DFT results

crystal; space group; case; functional; surface energy [J/m2]
Ti6Mo2Ge; R-3; (01-12) surface; r²SCAN; 2.00